Computed values

With r²SCAN+rVV10 and r²SCAN, we obtain for AgMg2InSe4 (Cm) (remark: signs depend on the cell's orientation) a piezoelectric constant e31 of 0.38 C/m², a piezoelectric constant e32 of 0.04 C/m², a piezoelectric constant e33 of -0.01 C/m² and a piezoelectric constant e35 of 0.06 C/m².
With r²SCAN, we obtain for BiGeF7 (P21) (remark: signs depend on the cell's orientation) a piezoelectric constant e34 of -0.10 C/m² and a piezoelectric constant e36 of -0.17 C/m².
Calculations on Ca2WO5 (C2) with r²SCAN (remark: signs depend on the cell's orientation) yield a piezoelectric constant e34 of -0.01 C/m² and a piezoelectric constant e36 of -0.04 C/m².
Calculations on HgCu2SiTe3S (Cm) with r²SCAN+rVV10 and r²SCAN (remark: signs depend on the cell's orientation) yield a piezoelectric constant e31 of 0.25 C/m², a piezoelectric constant e32 of 0.10 C/m², a piezoelectric constant e33 of 0.08 C/m² and a piezoelectric constant e35 of 0.00 C/m².
With r²SCAN, we obtain for Pb2ZrTiO6 (Cm) (remark: signs depend on the cell's orientation) a piezoelectric constant e11 of 3.34 C/m², a piezoelectric constant e12 of 1.54 C/m², a piezoelectric constant e13 of -0.51 C/m², a piezoelectric constant e15 of 0.74 C/m², a piezoelectric constant e24 of -1.25 C/m² and a piezoelectric constant e26 of 5.78 C/m².
With r²SCAN, we obtain for HgCu2SiSe2S2 (Fmm2) (remark: signs depend on the cell's orientation) a piezoelectric constant e15 of -0.68 C/m², a piezoelectric constant e24 of 0.41 C/m², a piezoelectric constant e31 of 0.22 C/m², a piezoelectric constant e32 of 0.26 C/m² and a piezoelectric constant e33 of 0.15 C/m².
With r²SCAN+rVV10 and r²SCAN, we obtain for InAgGeS4 (I-4) (remark: signs depend on the cell's orientation) a piezoelectric constant e14 of -0.22 C/m², a piezoelectric constant e15 of -0.07 C/m², a piezoelectric constant e31 of 0.11 C/m² and a piezoelectric constant e36 of -0.33 C/m².
With r²SCAN+U and HSE06, we obtain for Fe4DyBaO7 (P1) (remark: signs depend on the cell's orientation) a piezoelectric constant e21 of 0.53 C/m², a piezoelectric constant e22 of -0.17 C/m², a piezoelectric constant e23 of 0.66 C/m², a piezoelectric constant e24 of -0.99 C/m², a piezoelectric constant e25 of -0.72 C/m² and a piezoelectric constant e26 of -0.14 C/m².
Calculations on CoPS (Pca21) with r²SCAN (remark: signs depend on the cell's orientation) yield a piezoelectric constant e15 of 0.08 C/m², a piezoelectric constant e24 of 0.04 C/m², a piezoelectric constant e31 of 0.18 C/m², a piezoelectric constant e32 of -0.09 C/m² and a piezoelectric constant e33 of -0.03 C/m².
With r²SCAN, we obtain for ScIn3S6 (R3) (remark: signs depend on the cell's orientation) a piezoelectric constant e11 of -0.10 C/m², a piezoelectric constant e14 of 0.10 C/m², a piezoelectric constant e15 of 0.05 C/m², a piezoelectric constant e22 of 0.02 C/m², a piezoelectric constant e31 of 0.14 C/m² and a piezoelectric constant e33 of -0.05 C/m².
Calculations on ordered CuGaTe1.5Se0.5 (C2) with r²SCAN+rVV10 and r²SCAN (remark: signs depend on the cell's orientation) yield a piezoelectric constant e34 of -0.05 C/m² and a piezoelectric constant e36 of -0.05 C/m².
With r²SCAN, we obtain for CaTeO3 (P2_1) (remark: signs depend on the cell's orientation) a piezoelectric constant e14 of 0.00 C/m², a piezoelectric constant e16 of -0.15 C/m², a piezoelectric constant e21 of -0.06 C/m², a piezoelectric constant e22 of 0.15 C/m², a piezoelectric constant e23 of 0.09 C/m² and a piezoelectric constant e25 of 0.05 C/m².